Simulation summary

According to r2SCAN, PtSO4 [C2/c, #15] has a magnetic moment of 0.00 μB/atom.
At the r2SCAN level, Yb4Rh7P6 [Im-3m, #229] (remark: the magnetic order is undecided) shows a magnetic moment of 0.10 μB/atom.
According to r2SCAN, BaYIO6 [P312, #149] has a magnetic moment of 0.00 μB/atom.
According to r2SCAN, AgS [P3_2, #145] has a magnetic moment of 0.00 μB/atom.
At the r2SCAN level, CsLiO [Pnma, #62] shows a magnetic moment of 0.00 μB/atom.
According to r2SCAN, TaSiAs [P4/nmm] has a magnetic moment of 0.00 μB/atom.
According to PBEsol, CaPdH2 [P4/mmm] has a magnetic moment of 0.00 μB/atom.
According to r2SCAN, PtSbTe [P213] has a magnetic moment of 0.00 μB/atom.
According to r2SCAN, Mg3In2P4 [P-3m1, #164] has a magnetic moment of 0.00 μB/atom.
At the r2SCAN level, ScZnAl [Imma, #74] shows a magnetic moment of 0.00 μB/atom.
According to r2SCAN+D4, LiAuC2 [P-6m2, #187] has a magnetic moment of 0.00 μB/atom.
According to r2SCAN, Li4Mn2CuAs3 [P63/mmc] has a magnetic moment of 0.00 μB/atom.
According to r2SCAN+rVV10, K2CuGaP2 [Pnma] has a magnetic moment of 0.00 μB/atom.
At the r2SCAN+rVV10 level, CdZrO3 [Pnma, #62] shows a magnetic moment of 0.00 μB/atom.
At the r2SCAN level, CuBe2BS4 [I-4, #82] shows a magnetic moment of 0.00 μB/atom.
At the r2SCAN level, spinel CdIn2O4 [Fd-3m, #227] shows a magnetic moment of 0.00 μB/atom.
At the r2SCAN level, HfZrAu2Ga2 [P-6m2, #187] shows a magnetic moment of 0.00 μB/atom.
According to PBEsol, RhSiP [F-43m, #216] has a magnetic moment of 0.00 μB/atom.
According to r2SCAN, Sr2SnSiO6 [Fm-3m, #225] has a magnetic moment of 0.00 μB/atom.
At the r2SCAN+rVV10 level, LaCl9 [P3, #143] shows a magnetic moment of 0.00 μB/atom.
At the r2SCAN+rVV10 level, KVMoO6 [Pnma, #62] shows a magnetic moment of 0.00 μB/atom.
At the r2SCAN level, Cs2WO4 [Fd-3m] shows a magnetic moment of 0.00 μB/atom.
At the r2SCANh level, Li4SrBi2 [P6_3/mmc, #194] shows a magnetic moment of 0.00 μB/atom.
At the r2SCAN level, TeOF2 [Cmcm, #63] shows a magnetic moment of 0.00 μB/atom.
At the r2SCAN level, Hg3V2O8 [P2_1/c, #14] shows a magnetic moment of 0.00 μB/atom.
At the r2SCAN level, ScAl3O3N2 [P63/mmc] shows a magnetic moment of 0.00 μB/atom.
According to r2SCAN, Cs2LiScF6 [Fm-3m, #225] has a magnetic moment of 0.00 μB/atom.
According to r2SCAN, RbKCu2H4 [P2/c] has a magnetic moment of 0.00 μB/atom.
According to r2SCAN, CsKAsP2 [Fmmm, #69] has a magnetic moment of 0.00 μB/atom.
According to r2SCAN, CaCuP [P6_3/mmc, #194] has a magnetic moment of 0.00 μB/atom.
According to r2SCAN+rVV10, K3BaBiTe [P-6m2, #187] has a magnetic moment of 0.00 μB/atom.
According to r2SCAN, KAuSe [Cmcm, #63] has a magnetic moment of 0.00 μB/atom.